DFT results

La at the Cu(111)/β-Si3N4(0001) coincidence interface, one solute atom per 0.50 nm², matched at 9:1 surface cells, rotated by 0°, Si3N4 strained by -0.3% and -0.3%
functional: PBEsol
remark: the same calculation in r2SCAN missed its lab check; an idealized interface, with no sites tried inside the Si3N4; the conductor would break within itself first; the fracture surfaces are metastable; includes a transfer of charge that parted faces wouldn't have
Rice-Wang change in the work of separation per solute atom (negative if embrittling) (solute on the Si3N4 fracture surface): -2.52 eV

Cu replacing Sc at the coincidence interface between Al3Sc(111) and Ti(0001), one solute atom per 0.87 nm², matched at 1:4 surface cells, rotated by 0°, Ti strained by -1.6% and -1.6%
functional: r2SCAN
remark: this method missed its lab check; an idealized interface, with no sites tried inside the Ti; the conductor would break within itself first
Rice-Wang change in the work of separation per solute atom (negative if embrittling) (solute on the Ti fracture surface): 1.59 eV
change in the work of separation per area (solute on the Ti fracture surface): 0.29 J/m²

Mg at the Σ9 (114)[1-10] symmetric tilt grain boundary in fcc Ir, one solute atom per 1.25 nm²
functional: PBEsol
remark: only its sign in r2SCAN was checked against measurements; the parted cell's thin grains changed as it relaxed
Rice-Wang change in the work of separation per solute atom (negative if embrittling) (solute at its most stable site on either fracture surface): -0.90 eV

Cl at the coincidence interface of Ru(0001) with β-Si3N4(0001), one solute atom per 1.58 nm², matched at 25:3 surface cells, rotated by 30°, Si3N4 strained by 2.6% and 2.6%
functional: RPBE
remark: the same calculation in r2SCAN missed its lab check; an idealized interface, with no sites tried inside the Si3N4; the fracture surfaces are metastable; includes a transfer of charge that parted faces wouldn't have
Rice-Wang change in the work of separation per solute atom (negative if embrittling) (solute on the Si3N4 fracture surface): -2.73 eV

Mn substituting for Al at the NiAl(110)/Si-terminated 3C-SiC(111) coincidence interface, one solute atom per 1.16 nm², matched at 10:14 surface cells, rotated by 10.9°, SiC strained by 1.4% and -0.6%
functional: RPBE
remark: the same calculation in r2SCAN missed its lab check; an idealized interface, with no sites tried inside the SiC; includes a transfer of charge that parted faces wouldn't have
Rice-Wang change in the work of separation per solute atom (negative if embrittling) (solute on the SiC fracture surface): 1.38 eV

Ti solute atom in the [001]-tilt Σ5 (210) symmetric grain boundary of bcc W, one solute atom per 0.90 nm²
functional: PBEsol
remark: only its sign in r2SCAN was checked against measurements
Rice-Wang change in the work of separation per solute atom (negative if embrittling) (solute left where the cleavage finds it): -0.19 eV

Mn substituting for Sc at the coincidence interface of Al3Sc(111) with Ru(0001), one solute atom per 0.87 nm², matched at 3:13 surface cells, rotated by 16.1°, Ru strained by 2.7% and 2.7%
functional: r2SCAN
remark: this method missed its lab check; an idealized interface, with no sites tried inside the Ru; the conductor would break within itself first
Rice-Wang change in the work of separation per solute atom (negative if embrittling) (solute on the Al3Sc fracture surface): 0.20 eV
change in the work of separation per area (solute on the Al3Sc fracture surface): 0.04 J/m²

Cu substituting for Ni at the Σ3 (111)[1-10] symmetric tilt grain boundary in fluorite NiSi2, one solute atom per 0.88 nm²
functional: r2SCAN
remark: not checked against measurements
Rice-Wang change in the work of separation per solute atom (negative if embrittling) (solute at its most stable site on either fracture surface): 0.36 eV
change in the work of separation per area (solute at its most stable site on either fracture surface): 0.07 J/m²
free-surface segregation energy from a substitutional site in bulk NiSi2 (negative if bound) (solute at its most stable site on either fracture surface): -0.42 eV

Mo at the coincidence heterointerface of Cu(111) on Si-terminated 3C-SiC(111), one solute atom per 0.72 nm², matched at 13:9 surface cells, rotated by 13.9°, SiC strained by -1.4% and -1.4%
functional: r2SCAN
remark: this method missed its lab check; an idealized interface, with no sites tried inside the SiC; the conductor would break within itself first; includes a transfer of charge that parted faces wouldn't have
Rice-Wang change in the work of separation per solute atom (negative if embrittling) (solute on the SiC fracture surface): 0.69 eV
change in the work of separation per area (solute on the SiC fracture surface): 0.15 J/m²

Mn segregated to the coincidence interface between Rh(111) and TiN(001), one solute atom per 1.00 nm², matched at 16:11 surface cells, rotated by 4.3°, TiN strained by 2.4% and -0.8%
functional: RPBE
remark: the same calculation in r2SCAN missed its lab check; an idealized interface, with no sites tried inside the TiN
Rice-Wang change in the work of separation per solute atom (negative if embrittling) (solute on the TiN fracture surface): 2.87 eV

Ru substituting for Si at the coincidence interface of C54 TiSi2(001) with bcc Ta(110), one solute atom per 1.18 nm², matched at 6:15 surface cells, rotated by 10.7°, Ta strained by 1.6% and 0.2%, with a the shortest axis and c the longest
functional: r2SCAN
remark: this method missed its lab check; an idealized interface, with no sites tried inside the Ta; the conductor would break within itself first
Rice-Wang change in the work of separation per solute atom (negative if embrittling) (solute on the TiSi2 fracture surface): 0.09 eV
change in the work of separation per area (solute on the TiSi2 fracture surface): 0.01 J/m²

Mn segregated to the coincidence interface between Ru(0001) and N-terminated TaN(0001) in the WC structure, one solute atom per 1.01 nm², matched at 16:13 surface cells, rotated by 13.9°, TaN strained by 2.2% and 2.2%
functional: RPBE
remark: the same calculation in r2SCAN missed its lab check; an idealized interface, with no sites tried inside the TaN; the fracture surfaces are metastable
Rice-Wang change in the work of separation per solute atom (negative if embrittling) (solute on the Ru fracture surface): 0.46 eV

W replacing Co at the coincident-site interface formed by Si-terminated CoSi2(111) and Ta-terminated WC-type TaN(0001), one solute atom per 0.86 nm², matched at 7:12 surface cells, rotated by 10.9°, TaN strained by -2.2% and -2.2%
functional: r2SCAN
remark: this method missed its lab check; an idealized interface, with no sites tried inside the TaN; the conductor would break within itself first
Rice-Wang change in the work of separation per solute atom (negative if embrittling) (solute on the CoSi2 fracture surface): 0.92 eV
change in the work of separation per area (solute on the CoSi2 fracture surface): 0.17 J/m²

Br solute at the Σ5(310)[001] STGB in fcc Cu, one solute atom per 0.81 nm²
functional: PBEsol
remark: only its sign in r2SCAN was checked against measurements
Rice-Wang change in the work of separation per solute atom (negative if embrittling) (solute at its most stable site on either fracture surface): -3.14 eV

Ga at the coincidence interface of Cu(111) with Ta-terminated trigonal Ta2N(0001), one solute atom per 0.72 nm², matched at 13:9 surface cells, rotated by 13.9°, Ta2N strained by -1.2% and -1.2%
functional: RPBE
remark: the same calculation in r2SCAN missed its lab check; an idealized interface, with no sites tried inside the Ta2N; the conductor would break within itself first
Rice-Wang change in the work of separation per solute atom (negative if embrittling) (solute on the Ta2N fracture surface): -0.13 eV

P substituting for Ni at the coincidence interface of NiAl(110) with N-terminated wurtzite AlN(000-1), one solute atom per 0.93 nm², matched at 8:11 surface cells, rotated by 12.4°, AlN strained by 3.7% and -2.7%
functional: r2SCAN
remark: this method missed its lab check; an idealized interface, with no sites tried inside the AlN; the conductor would break within itself first
Rice-Wang change in the work of separation per solute atom (negative if embrittling) (solute on the NiAl fracture surface): -0.82 eV
change in the work of separation per area (solute on the NiAl fracture surface): -0.14 J/m²